| crystal | symmetry | case | theory | result |
|---|---|---|---|---|
| Sc12Fe6Sn | Im-3 | neutral Fe vacancy, Fe-rich | r²SCAN | defect formation energy (no ionic relaxation) 0.54 eV; change in total magnetization -2.6 μ_B |
| Al3Pd5(010) slab | Pbam, no. 55 | top layer Pd, then Al | r²SCAN | γ_surf 1.76 J/m2 |
| TiNiIrPt | Pmmm | (001) surface, ending in half a plane of NiPt over TiIr | r²SCAN | direction-averaged surface stress (tensile positive) 1.6 N/m |
| KSb | P21/c | interstitial H | HSE | (−/+) transition level above the valence band 0.83 eV; (−/+) transition level below the conduction band 0.40 eV |
| Magnéli phase V4O7(134) slab | - | top layer 3 O (out of 7 O), then half a layer of V, 4 O (out of 7 O) and 7 O | r²SCAN | direction-averaged surface stress (tensile positive) 0.6 N/m |
| Cr3CoMg2S8(01-12) slab | R-3m, no. 166 | top layer half a layer of Cr, then 2 S | r²SCAN | γ_surf 1.35 J/m2 |
| ZrSiO4 | I41/amd | interstitial H next to interstitial H | HSE | magnetic moment (q = +2) 0 μ_B; magnetic moment (q = 0) 0 μ_B; magnetic moment (q = -2) 0 μ_B |
| Ba3Si4P6(10-1) slab | P21/m, no. 11 | top layer half a layer of Ba, then Si | r²SCAN | outward shift δz of outer Ba atoms with respect to mid-slab -0.42 Å |
| FeScC2(111) slab | P4/nmm, no. 129 | top layer C, then ScC | r²SCAN | outward shift δz of outer C atoms with respect to mid-slab -0.23 Å |
| Na6CdCl8 | Fm-3m | interstitial Cl | DD-RSH-CAM | (0/+) donor level above the valence band 3.05 eV; (0/+) donor level below the conduction band 5.05 eV; (−/0) acceptor level above the valence band 3.99 eV; (−/0) acceptor level below the conduction band 4.10 eV |
| In6Ba11O3 | I4/mcm, no. 140 | neutral In-site vacancy (V_In), Wyckoff position 8h (0.07, 0.57, 0), in the In-rich limit | r²SCAN | ΔE_f 1.61 eV |
| BiSiTe3 | R-3, no. 148 | H in an interstitial position (H_i) | r2SCAN+rVV10 with HSE06 band edges | (−/+) transition level above the valence band 0.41 eV; (−/+) transition level below the conduction band 0.82 eV |